{"formula": "TiNi2Si6", "sg": "P-3m1", "case": "Sc substituting for Ti, 1 in 4", "xc": "hybrid DFT (HSE06)", "substitution energy [eV]": -0.3}
{"formula": "ScTi3", "sg": "P63/mmc", "case": "Hf substituting for Sc, 1 in 6", "xc": "hybrid DFT (HSE06)", "substitution energy [eV]": -0.3}
{"formula": "LaRhIn2", "sg": "Cmcm", "case": "Co substituting for Rh, 1 of 8 replaced", "xc": "PET-OMat-S (machine-learned potential)", "substitution energy [eV]": 1.3}
{"formula": "Zr4Nb2C3N3", "sg": "C2/m", "case": "Hf substituting for Zr, 1 in 12", "xc": "DFT-PBEsol", "substitution energy [eV]": -0.1}
{"formula": "YAgIn5", "sg": "P4/mmm", "case": "Cd substituting for In (12-fold site), 1 of 20 replaced", "xc": "PET-MAD-S 1.6 (machine-learned potential)", "substitution energy [eV]": 0.0}
{"formula": "ordered Mg2.5Zn0.5N2", "sg": "Pmmn", "case": "S substituting for N (6-fold site), 1 of 16 replaced", "xc": "PET-OMat-S (machine-learned potential)", "substitution energy [eV]": -0.3}
{"formula": "Ba2GeAs2", "sg": "P21/c", "case": "Sb substituting for As (site 2 of 2), 1 of 16 replaced", "xc": "DFT (r2SCAN)", "substitution energy [eV]": 0.4}
{"formula": "Zr2PdAl3", "sg": "R-3m", "case": "Y substituting for Zr, 1 of 8 replaced", "xc": "r2SCAN+SOC", "substitution energy [eV]": 0.3}
{"formula": "Zr2PdAu", "sg": "P4/mmm", "case": "Cd substituting for Au, 1 of 8 replaced", "xc": "DFT-PBEsol", "substitution energy [eV]": 0.9}
{"formula": "TiMo11", "sg": "C2/m", "case": "Hf substituting for Mo (site 4 of 5), 1 of 33 replaced", "xc": "r2SCAN+SOC", "remark": "doubtful: it includes the strain energy of another functional's geometry", "substitution energy [eV]": 0.1}
{"formula": "AlB2P3", "sg": "P3m1", "case": "Se substituting for P (site 4 of 6), 1 of 18 replaced", "xc": "SevenNet-0 (machine-learned potential)", "substitution energy [eV]": -0.1}
{"formula": "MgInGaO4", "sg": "Imma", "case": "Ge substituting for In, 1 in 4", "xc": "vdW-DF3-opt1", "remark": "doubtful: it includes the strain energy of another functional's geometry", "substitution energy [eV]": 1.0}